First-principles data

Calculations on the etch step (*Ge)SiF3 → *GeF + SiF2(g) (SiF2 leaving) on Ge(111) surface with each topmost Ge atom bonded to one H atom (1.25 nm² supercell) with HSE06-D3(BJ)//r2SCAN+rVV10 with a CCSD(T) cluster correction (remark: r2SCAN+rVV10 missed its lab check on barriers; the saddle may be that of another motion) yield a reaction barrier height of 2.82 eV, an E_a,rev (from adsorbed products) of 0.14 eV and an effective barrier (largest energy rise from an earlier to a later state along the pathway, including desorption) of 3.06 eV. Calculations on CH2OH(ads) on CO-precovered Mo(321) with a CO areal density of 9.0 × 10^14 cm⁻² (1.11 nm² surface supercell) with r2SCAN+rVV10//rev-vdW-DF2 (remark: the same calculation in rev-vdW-DF2 missed its lab check on clean surfaces; the layer rearranges into a higher form than its reference, and a lower one may exist; the layer has a lower arrangement that the search missed; the search may have missed a lower arrangement of the layer) yield a formation energy relative to CH4(g), H2O(g) and H2(g) of 0.74 eV and a coverage-induced change in adsorption energy from the clean surface (positive if weaker) of 0.50 eV. With HSE06-D3(BJ)//r2SCAN+rVV10, we obtain for the reaction Zr-O-H* + SiMe3(NMe2) → Zr-O-SiMe3* + HNMe2 (next cycle's ligand exchange; following O-H* + ZrCl4 → O-ZrCl3* + HCl and then O-ZrCl3* + H2O → O-ZrCl2(OH)* + HCl and then O-ZrCl2(OH)* + H2O → O-ZrCl(OH)2* + HCl and then O-ZrCl(OH)2* + H2O → O-Zr(OH)3* + HCl; the grafted Zr is bonded to one O and one OH of the surface) on α-cristobalite SiO2(101) with a single-silanol density of 4.9 nm⁻² (1.63 nm² surface cell) (remark: not checked against measurements) a reactant E_ad (negative for exothermic adsorption) of -0.86 eV, a reaction energy from separated reactants to separated products of -1.02 eV, an energy of reaction ΔE_r at the most favourable site studied (reactants and products both separated) of -1.13 eV, a relative energy of the adsorbed product state before desorption (separated reactants = 0) of -1.38 eV and an energy required to desorb the gaseous product of 0.36 eV. With binary-encounter-Bethe (BEB) theory on Hartree-Fock orbitals with an ωB97M-V threshold, we obtain for gaseous Zn(allyl)Me (name: (allyl)(methyl)zinc) (remark: this method missed its lab check) a total electron-impact ionization cross section at the peak of 13.5 Å². With r2SCAN+rVV10, we obtain for an In adatom on bare NiAl(110) a nearest-neighbor Ni distance at the lowest-energy site of 2.70 Å, a height h at the preferred adsorption site, above the top atom of the clean surface of 2.19 Å, a net atomic charge from Bader analysis at the most stable site of 0.30 e and an adatom local spin magnetic moment, magnitude, by Hirshfeld analysis at the energetically most favorable site of 0.00 μ_B. With DFT-PBEsol, we obtain for HfO2 in the polar orthorhombic Pca2_1 structure with Sr replacing 3.12% of the cations and O vacancies on 1.56% (compensating) and 3.12% (uncompensated) of the O sites (0 GPa, Hf31SrO61 quasirandom supercell, single configuration, single domain, 1-axis on the long axis, 3-axis on the polarization vector as defined from cubic fluorite) (remark: not checked against measurements) an elastic tensor component C11 of 356 GPa, an elastic tensor component C22 of 358 GPa, an elastic tensor component C33 of 353 GPa, an elastic tensor component C23 of 122 GPa, an elastic tensor component C13 of 114 GPa and an elastic tensor component C12 of 142 GPa. Calculations on the band of the bend of CH bonded to two C and two Ta (mixed with the C-C stretch of CH bonded to two C and two Ta; the 6th highest in wavenumber of 9 such; 3 modes per cell) at the reacting site after the step RuCp2 → Ru(C5H5)* + C5H5* on bare Ta(110) surface (1.2 nm² supercell) with r2SCAN+rVV10 (remark: such values missed their lab check in r2SCAN+rVV10; the product may have lower forms) yield a harmonic wavenumber of the lowest mode in the band of 865 1/cm and a maximum harmonic wavenumber among the band's modes of 903 1/cm. Calculations on tetragonal (P42/nmc) HfO2 co-doped with 6.25 at.% Mg and 12.5 at.% Nb (cation basis) (0 GPa, Hf26Nb4Mg2O64 quasirandom supercell, single configuration) with DFT-PBEsol (remark: not checked against measurements; the tetragonal cell is distorted, and is tetragonal only on average) yield a shortest cell edge in the pseudocubic setting of 5.026 Å, an intermediate axis length of the pseudocubic unit cell of 5.048 Å and a largest pseudocubic lattice parameter of 5.171 Å. Calculations on Mg on Si's site next to interstitial F in 4H-SiC in P63mc (4H polytype, charge +1, C1 but nearly Cs symmetry) with HSE06 at r2SCAN's lattice (remark: the ground state's spin is unsure) yield a d(F–C) at the defect of 1.444 Å and a d(Mg–F) at the defect of 1.782 Å. With LAK on r2SCAN geometries, we obtain for an O atom (bonded to 2 In and 2 Zn; 2.90 Å from the defect) at interstitial H (charge +1; as a hydroxyl; nearest metals Zn at 2.5 Å, Zn at 2.5 Å, Zn at 2.5 Å, In at 2.7 Å and In at 2.8 Å) in amorphous In-Zn oxide (In:Zn = 1:1) (remark: such values missed their lab check; a learned potential made the glass; includes a lasting rearrangement of the glass) a ¹⁷O quadrupole coupling constant (C_Q) of 1.44 MHz. With DFT-HSE06, we obtain for a defect pair of the oxygen vacancy and a fluorine-on-oxygen substitution in hexagonal La2O3 in P-3m1 (charge -1, spin 1, on the O site with 6 La at a mean 2.73 Å and the O site with 4 La at a mean 2.39 Å, about Cs symmetry, nucleus: La with 7 O at 2.36 to 2.78 Å, 5.37 Å from the atom with the most spin, mean of 2 alike) (remark: hardly checked against measurements for such a metal; the orbital term is left out, and may be large; the isotropic part lacks core polarization) an A_iso(¹³⁹La) of -7.44 MHz and a lanthanum-139 axial hyperfine parameter b (with A∥ = a + 2b) of 0.62 MHz. With r2SCAN ΔSCF on r2SCAN+rVV10 geometries, we obtain for a W atom (in F3W; bonded to 3 F, and to 2 W of the surface) of the adsorbed product of the step WF4* → WF3* + F* (earlier: WF6 dissociates at its bond to F, then the fragment gives F to the face) on pristine W(110) (surface coverage 0.88 nm⁻²) (remark: its lab check passed, but had no case like this; the product may have lower forms; less sure for a transition metal in a compound) a W 4f7/2 binding energy (referenced to the Fermi level, calibrated to one measured line) of 31.97 eV, a binding energy offset of the tungsten 4f7/2 photoemission peak from the substrate's own peak of 0.58 eV, an initial-state part of BE(W 4f7/2) − BE(substrate W 4f7/2) of 0.85 eV and a relaxation contribution to the W 4f7/2 chemical shift with respect to the substrate peak of -0.27 eV. Calculations on In on Al's site near the interface of Al2O3 on As-terminated In0.5Ga0.5As(001) (0.4 Å deep in a-Al2O3 from interface 1 (top As-terminated (001) surface of In0.5Ga0.5As), 4-fold O-coordinated site) with DFT-r2SCAN (remark: one site in one model; shallow levels aren't counted; includes a wider rearrangement of the stack) yield a stable charge state at the VBM of In0.5Ga0.5As of 0.00 e and a stable charge state for the Fermi level at the In0.5Ga0.5As conduction band minimum of -2 e. Calculations on the cleavage of the Si-N bond in SiF3-NH2 (a Si3N4 model cluster) by aqueous F⁻ (with 3 extra explicit water molecules and 1 M etchant, via an associative route) with B3LYP-D4/C-PCM (remark: this method missed its lab check; ωB97M-V's Si-N barriers are far below those from measured etch rates) yield a rise in G at 25 °C evaluated between the same two points as the ωB97M-V barrier of 42.5 kJ/mol. Calculations on Co on Zr's site in HfZrO4 in P-1 (an ordered alloy) with DD-RSH-CAM (remark: this method missed its lab check) yield a highest thermodynamically stable charge state of 1 e and a minimum stable charge q_min of -2 e. With HSE06 on r2SCAN geometries, we obtain for heavily doped AlAs (F-43m) with 1.56% substitution of As by S ([S] = 3.4×10²⁰ cm⁻³) (periodic neutral impurities, r2SCAN lattice of the undoped host, spin-orbit coupling neglected) (remark: this method missed its lab check) an optical mass m_opt of the unperturbed host bands filled to the same electron concentration of 0.366 mₑ and an unscreened free-carrier plasma energy from rigid filling of the undoped host's conduction bands to the same electron concentration of 1.13 eV.